DFT results

r2SCAN on r2SCAN+rVV10 geometries run on fluorinated monoclinic HfO2(001), with 7.6 bridging F per nm², surface Hf atom (bonded to 4 O and 2 F, and to O of the adsorbate; 1.0 Å below the adsorbate-free surface's top heavy atom) beside intact adsorbed acetylacetone (enol), coverage 0.95 per nm² (remark: one of several forms of this termination; the surface is metastable, as it has a lower form) finished: ground-state QTAIM charge of Hf = 2.68 e, final-state Bader charge of Hf, including the core-hole charge = 2.85 e